Computed values

Calculations on an unsupported (010) film with a thickness of 1.7 nm, made of orthorhombic HfSi2 in #63 (11-atomic-layer slab, both surfaces Si-terminated, unrelaxed spacing of 2.10 Å to the subsurface Hf layer, T = 300 K, transport along [001]) with DFT-r2SCAN (remark: not checked against measurements) yield a ballistic conductance per width of 11.9 G₀/nm, a ballistic conductance per cross-sectional area of 0.544 ×10¹⁵ S/m², a ratio to the bulk's ballistic conductance per area of 1.30 and a ratio to the bulk's conductivity (at the same constant relaxation time) of 1.17. Calculations on the La_Zr–La_Zr complex in zircon-type ZrSiO4 (charge +2, spin 2, about C2 symmetry, nucleus: Zr with 8 O at 2.05 to 2.30 Å, 2.11 Å from the atom with the most spin, mean of 2 alike) with DD-PBE0 on HSE06 geometries (remark: the defect's images may have set the spin's place) yield a quadrupole coupling eQVzz/h of ⁹¹Zr of 20.1 MHz and a net spin on the atom (in its Voronoi cell) of -0.016 electrons. Calculations on an In atom (bonded to 6 O; 2.93 Å from the defect) at an O vacancy holding two H (charge +2; as one H on metal and a hydroxyl; the missing O was bonded to 1 In and 2 Zn; nearest metals Zn at 1.7 Å, In at 2.1 Å, Zn at 2.5 Å, In at 3.4 Å and In at 3.5 Å) in a-In-Zn-O (cation ratio In:Zn = 2:1) with LAK on r2SCAN geometries (remark: such values missed their lab check, which had only other elements; a learned potential made the glass) yield a quadrupole coupling C_Q of ¹¹⁵In of -212 MHz. With r2SCAN+rVV10, we obtain for a free-standing (-111) film of 6 cation layers cut from monoclinic (P21/c) HfO2 (bare, doped with 2 La for Hf and 1 O vacancy per 44 Å² cell, dopants in the second cation layer) (remark: not checked against measurements; includes a move of the O vacancy to the surface; the k-mesh can miss a band edge) an ionisation energy (face near the dopants) of 6.85 eV, an electron affinity (far face) of 2.58 eV and a calculated band gap (counting any surface states) of 4.25 eV.